DFT results

[MACE-MPA-0 (machine-learned potential)] rutile WO2 (P4_2/mnm, No. 136) (remark: doubtful: it includes the strain energy of another functional's geometry): structural energy difference relative to the R3m form = -555.3 meV per atom
[HSE06] orthorhombic CaInI3 (calcium indium iodide) (Cmcm, No. 63) (remark: doubtful: it includes the strain energy of another functional's geometry): structural energy difference relative to the R3m form = -50.96 meV per atom
[TPSS] 6H-SiC (P6_3mc, No. 186), starting from P63mc structure 1 (remark: doubtful: it includes the strain energy of another functional's geometry): structural energy difference relative to the R3m form = -0.28 meV per atom